NiSi (space group Pnma), (100) surface, MnP-type structure, axes b < a < c, 15.3 Å slab, cut between atomic planes 0.87 Å apart, with Ni outermost on one side and Si on the other, reconstructed in a cell of 5.56 × 6.69 Å, on the side cut with Si outermost, for the outermost Si atom by DFT-r2SCAN (remark: r2SCAN probably overstates the clean faces' magnetism) -> net Bader charge 0.27 e, minimum Si-Si distance 2.312 Å
NiAl (space group Pm-3m), (211) surface, 16.3 Å slab, with a stepped cut in a cell of 4.95 × 8.09 Å, for the Ni atom 1.20 Å below the outermost atom by DFT-r2SCAN -> net Bader charge -1.72 e, shortest Ni-Al interatomic distance 2.376 Å
cubic PtAl2 (space group Fm-3m), (100) surface plane, fluorite-type structure, 17.7 Å slab, with a stepped cut in a cell of 4.17 × 8.34 Å, on one of the slab's two faces, for the Pt atom 1.02 Å below the outermost atom by DFT-r2SCAN -> net Bader charge -3.56 e, shortest Pt-Al interatomic distance 2.5 Å
cubic RhAl (space group Pm-3m), (100) surface plane, Rh atom 1.28 Å beneath the outermost atom of a slab with a stepped cut, thickness 17.9 Å, in-plane cell 4.21 Å × 4.21 Å by DFT-r2SCAN (remark: r2SCAN probably overstates the clean faces' magnetism) -> net Bader charge -1.88 e, shortest Rh-Al interatomic distance 2.463 Å